{"formula": "rhombohedral CSi3", "sg": "R3m, #160", "xc": "WC", "average DOS within approximately ±0.2 eV of the Fermi level [states/eV per atom]": 0.221, "Fermi velocity averaged over the Fermi surface [10⁵ m/s]": 7.990}
{"formula": "HfBiZn", "sg": "P4/mmm", "case": "(110) surface, 6.8 Å film", "xc": "r2SCAN", "remark": "doubtful: the cells may differ in a second way, such as a distortion that only some of them made, so their differences needn't come from the stated change", "average DOS within approximately ±0.2 eV of the Fermi level [states/eV per atom]": 0.370}
{"formula": "cubic tellurium", "sg": "Pm-3m, #221", "xc": "LDA", "average DOS within approximately ±0.2 eV of the Fermi level [states/eV per atom]": 0.577, "Fermi velocity averaged over the Fermi surface [10⁵ m/s]": 15.61}
{"formula": "monoclinic Cr3S4", "experimental value": "ordered moment = 2.3 μB (monoclinic, for Cr, neutron diffraction)", "xc": "PW91", "average DOS within approximately ±0.2 eV of the Fermi level [states/eV per atom]": 0.308, "spin polarisation in the vicinity of the Fermi level [%]": 47.28, "maximum site-projected spin moment [μB]": 3.503}
{"formula": "C49 hafnium disilicide", "sg": "Cmcm, #63", "xc": "PBE", "average DOS within approximately ±0.2 eV of the Fermi level [states/eV per atom]": 0.242}
{"formula": "CoNi2Si6", "sg": "P-3m1", "case": "(11-20) surface, 3.8 Å film", "xc": "WC", "average DOS within approximately ±0.2 eV of the Fermi level [states/eV per atom]": 0.433}
{"formula": "rhombohedral Zr2Hf2CN3", "sg": "R3m, #160", "case": "(11-20) slab, 8.1 Å slab", "xc": "PBEsol", "average DOS within approximately ±0.2 eV of the Fermi level [states/eV per atom]": 0.419}
{"formula": "trigonal WTiN", "sg": "P3m1, #156", "case": "(11-20) slab, 4.5 Å slab", "xc": "PBE", "average DOS within approximately ±0.2 eV of the Fermi level [states/eV per atom]": 0.665}
{"formula": "cubic niobium", "sg": "Im-3m, #229", "case": "(111) slab, 6.6 Å slab", "xc": "LDA", "average DOS within approximately ±0.2 eV of the Fermi level [states/eV per atom]": 0.971}
{"formula": "monoclinic NbCrSe4", "sg": "P2/m, #10", "xc": "PBE", "average DOS within approximately ±0.2 eV of the Fermi level [states/eV per atom]": 0.390, "spin polarisation in the vicinity of the Fermi level [%]": 12.91, "maximum site-projected spin moment [μB]": 2.963}
{"formula": "alpha-Pd3Nb", "case": "(100) slab, 7.9 Å slab", "xc": "PBEsol", "average DOS within approximately ±0.2 eV of the Fermi level [states/eV per atom]": 0.945}
{"formula": "tetragonal AgCo", "sg": "P4/nmm, #129", "case": "(110) slab, 7.7 Å slab", "xc": "PBEsol", "average DOS within approximately ±0.2 eV of the Fermi level [states/eV per atom]": 0.631, "spin polarisation in the vicinity of the Fermi level [%]": -50.57, "maximum site-projected spin moment [μB]": 1.783}
{"formula": "orthorhombic ReThB4", "sg": "Cmmm, #65", "case": "(010) slab, 9.5 Å slab", "xc": "r2SCAN+SOC", "average DOS within approximately ±0.2 eV of the Fermi level [states/eV per atom]": 0.319}
{"formula": "trigonal Sn2PdAu", "sg": "P-3m1, #164", "case": "(11-20) slab, 8.4 Å slab", "xc": "PBE", "average DOS within approximately ±0.2 eV of the Fermi level [states/eV per atom]": 0.548}
{"formula": "HfTi2N3", "sg": "I4/mmm", "case": "(110) surface, 8.7 Å film", "xc": "AM05", "average DOS within approximately ±0.2 eV of the Fermi level [states/eV per atom]": 0.461}
{"formula": "fcc iron", "case": "(001) slab, 3.5 Å slab", "xc": "PBE", "remark": "not the ground state", "average DOS within approximately ±0.2 eV of the Fermi level [states/eV per atom]": 0.932, "spin polarisation in the vicinity of the Fermi level [%]": -45.64, "maximum site-projected spin moment [μB]": 2.723}
{"formula": "Ag", "sg": "Fm-3m", "case": "(111) surface, 4.7 Å film", "xc": "PBEsol", "remark": "doubtful", "average DOS within approximately ±0.2 eV of the Fermi level [states/eV per atom]": 0.303}
{"formula": "rhombohedral SnInAu", "sg": "R-3m, #166", "case": "(10-11) slab, 8.0 Å slab", "xc": "PBE+D3", "average DOS within approximately ±0.2 eV of the Fermi level [states/eV per atom]": 0.345}
{"formula": "body-centered cubic molybdenum", "case": "(110) slab, 11.1 Å slab", "xc": "LDA", "average DOS within approximately ±0.2 eV of the Fermi level [states/eV per atom]": 0.818}
{"formula": "orthorhombic osmium diboride", "sg": "Pmmn, #59", "xc": "PBE", "average DOS within approximately ±0.2 eV of the Fermi level [states/eV per atom]": 0.206}
{"formula": "tetragonal Be2CaGe2", "sg": "P4/nmm, #129", "case": "(100) slab, 8.1 Å slab", "xc": "PBE", "remark": "doubtful: the k-mesh, or the interpolation on it, may be too coarse", "average DOS within approximately ±0.2 eV of the Fermi level [states/eV per atom]": 0.291}
{"formula": "InAu3", "case": "(100)-oriented film, thickness ~7 Å, Li replacing the outermost Au atoms", "xc": "PBEsol", "average DOS within approximately ±0.2 eV of the Fermi level [states/eV per atom]": 0.493}
{"formula": "BaCa5", "sg": "C2/m", "case": "(010) surface, 12.0 Å film", "xc": "PBE", "average DOS within approximately ±0.2 eV of the Fermi level [states/eV per atom]": 1.424}
{"formula": "tantala", "case": "(010)-oriented film, thickness ~13 Å, S replacing the outermost O atoms", "xc": "PBE", "average DOS within approximately ±0.2 eV of the Fermi level [states/eV per atom]": 0.276}
{"formula": "orthorhombic ZrHfC2", "sg": "Pmmn, #59", "xc": "PBE", "average DOS within approximately ±0.2 eV of the Fermi level [states/eV per atom]": 0.141}
{"formula": "rocksalt manganese(II) oxide", "case": "(110) slab, 7.9 Å slab", "xc": "PBE", "remark": "not the ground state", "average DOS within approximately ±0.2 eV of the Fermi level [states/eV per atom]": 0.471, "spin polarisation in the vicinity of the Fermi level [%]": 25.67, "maximum site-projected spin moment [μB]": 4.355}
{"formula": "hexagonal AlSc2", "sg": "P6_3/mmc, #194", "case": "(10-10) slab, 4.2 Å slab", "xc": "PBEsol", "average DOS within approximately ±0.2 eV of the Fermi level [states/eV per atom]": 1.419}
{"formula": "orthorhombic In4Cu", "sg": "Ccce, #68", "case": "(110) slab, 5.5 Å slab", "xc": "PBEsol", "remark": "doubtful", "average DOS within approximately ±0.2 eV of the Fermi level [states/eV per atom]": 0.539}
{"formula": "tetragonal gallium antimonide", "sg": "I-4m2, #119", "xc": "PBEsol+D3(BJ)", "average DOS within approximately ±0.2 eV of the Fermi level [states/eV per atom]": 0.393, "Fermi velocity averaged over the Fermi surface [10⁵ m/s]": 11.91}
{"formula": "TiSSe", "sg": "P63mc", "case": "sheet, 1 layer", "xc": "PBE+D3(BJ)", "average DOS within approximately ±0.2 eV of the Fermi level [states/eV per atom]": 0.260}
{"formula": "trigonal WHfC", "sg": "P3m1, #156", "case": "(11-20) slab, 7.7 Å slab", "xc": "PBE", "average DOS within approximately ±0.2 eV of the Fermi level [states/eV per atom]": 0.694}
{"formula": "trigonal W2Ta", "sg": "P-3m1, #164", "case": "(10-10) slab, 15.8 Å slab", "xc": "r2SCAN", "average DOS within approximately ±0.2 eV of the Fermi level [states/eV per atom]": 0.665}